Computed values

Formula; Case; Functional; Remark; Y 3d5/2 binding energy shift relative to the substrate peak [eV]; Y 3d5/2 core-level shift excluding final-state screening, relative to the same line of the substrate [eV]; Final-state term of ΔE_B(Y 3d5/2) relative to the substrate peak [eV]
OH-terminated bixbyite Y2O3(111) with a bridging OH density of 3.1 nm⁻²; "surface Y atom (bonded to 6 O, and to O of the adsorbate; 1.5 Å below the adsorbate-free surface's top heavy atom; one of 2 alike) beside reacted HCOOH (split into CHO2 (on Y) and H (on O)), coverage 0.52 per nm²"; r²SCAN ΔSCF on r²SCAN+rVV10 geometries; "its lab check passed, but had no case like this; other products may be lower; less sure for a transition metal in a compound"; 0.53; 0.53; 0.00